Calculated properties

r2SCAN run on wadsleyite (Mg2SiO4) (Imma), +3.6% biaxial strain in the (001) plane, other dimensions held finished: electron effective mass = 0.38 electron masses
PBEsol run on SrSnO3 (Imma), +2% biaxial strain in the (100) plane finished: electron effective mass = 0.34 electron masses
PBEsol run on CuPS₃ (P4₂/mnm), at 1 GPa (remark: doubtful: the result may have an error that comes from the set-up or the analysis) finished: electron effective mass = 1.84 electron masses
PBEsol run on AgLuMo₂O₈ (P-3m1), at 10 GPa finished: electron effective mass = 1.54 electron masses
r²SCAN+D3(BJ) run on C₄H₉NO₄Te (Pc) finished: electron effective mass = 1.25 electron masses
r2SCAN run on Sc2CoAlO6 (R3) finished: electron effective mass = 3.64 electron masses
r²SCAN+D3(BJ) run on C₃₈H₂₂ (P2₁/c) (remark: doubtful: the result may have an error that comes from the set-up or the analysis) finished: electron effective mass = 3.25 electron masses
TASK run on H₃Se₂ (P1) finished: electron effective mass = 0.76 electron masses
r²SCAN+rVV10 run on C₆Cl₈O₄ (P-1) finished: electron effective mass = 5.54 electron masses
r²SCAN+D3(BJ) run on ordered As₂Se₀.₂₅S₁.₂₅Te₁.₅ (Pm) finished: electron effective mass = 0.21 electron masses
r2SCAN run on CaGe₂MgP₄ (I-4) finished: electron effective mass = 0.26 electron masses
PBEsol+D3 run on defect chalcopyrite HgIn₂Te₄ (I-4) finished: electron effective mass = 0.05 electron masses
HSE06+D3(BJ) run on AsCl₂PTe₂ (Cm) finished: electron effective mass = 0.26 electron masses
HSE06 run on Ba3SrO4 (Cmmm) (remark: doubtful) finished: electron effective mass = 0.51 electron masses
r2SCAN run on Cu₆F₈Sr (R-3), +0.75% biaxial strain in the (0001) plane finished: electron effective mass = 1.08 electron masses
PBEsol run on AgAsCdS₄ (I-4) finished: electron effective mass = 0.28 electron masses
r²SCAN+D3(BJ) run on C₄H₂₀Cl₆Ir₂O₆ (P-1) (remark: doubtful) finished: electron effective mass = 3.99 electron masses
r2SCAN run on CrO (P4₂/mmc), -0.8% biaxial strain in the (001) plane finished: electron effective mass = 0.92 electron masses
r2SCAN run on Mg₆S₅Se (C222) finished: electron effective mass = 0.28 electron masses
MGGAC run on Ca₄Hf₃O₁₀ (I4/mmm) finished: electron effective mass = 0.54 electron masses
PBEsol run on Ca₂SSb₂Sr₂ (I4/mmm), +2.25% shear strain between [001] and [110] finished: electron effective mass = 0.24 electron masses
PBEsol run on F₆PbSr (R-3), on the lattice of SrSnF6 finished: electron effective mass = 1.01 electron masses
TM run on Cd₃PbS₄ (Pm), +0.75% biaxial strain in the (001) plane (remark: doubtful: it relaxed to a cell whose proportions differ from the given one's by over 8%) finished: electron effective mass = 0.36 electron masses
r²SCAN+D3(BJ) run on Ga3AlSe2S2 (P3m1), -1.2% uniaxial strain along [1-100] finished: electron effective mass = 0.49 electron masses